Computed values

a-WO3, reaction W-O + H2S → W-SH + H-O of one molecule with one W-O bond, at one 1.81 Å bond picked as typical, with the attacked W bonded to 4 O, and the leaving O to 2 W at an angle of 124° to the bond, in the product by r²SCAN+rVV10 (remark: a learned potential made the glass; its cells are open ones, with large voids; the attacked bond doesn't fully break) → Bader atomic charge Q of the attacked tungsten centre 2.78 e, Bader charge of the leaving oxygen -1.26 e, Bader charge q of the S from the incoming molecule -0.33 e, AIM charge on the hydrogen atom being transferred 0.68 e